Simulation summary

## Ba4GaGe7 (space group P-6m2)
DFT (r2SCAN) results
remark: doubtful: the cell and its end members may not have kept one structure
mixing energy relative to BaGa2 and BaGe2 in the P6/mmm structure: -14.34 meV atom⁻¹